First-principles data

Calculations on hexagonal GeHf4InN2 [P-6m2, #187] with GGA-PBEsol yield an elastic constant C33 of 255.2 GPa, an elastic constant C44 of 112.9 GPa, a Poisson's ratio (Hill average) of 0.274, a longitudinal speed of sound in a polycrystal of 4.818 km/s, a transverse speed of sound in a polycrystal of 2.690 km/s and an elastic Debye temperature of 356.4 K.